First-principles data

clean Cu(111) surface, surface Cu atom (bonded to H and 9 Cu, and to Si of the adsorbate; 0.1 Å above the adsorbate-free surface's top heavy atom; one of 2 alike) beside the adsorbed product of the step SiH4 → SiH3* + H*, coverage 1.14 per nm² by r2SCAN ΔSCF on r2SCAN+rVV10 geometries (remark: its lab check passed, but had no case like this; the product may have lower forms) => BE(Cu 2p3/2) relative to the Fermi edge with single-line experimental calibration 932.92 eV, binding energy offset of the copper 2p3/2 photoemission peak from the substrate's own peak 0.12 eV, initial-state Cu 2p3/2 chemical shift referenced to the substrate signal 0.14 eV, Cu 2p3/2 XPS shift due to final-state effects, measured from the substrate's own peak -0.02 eV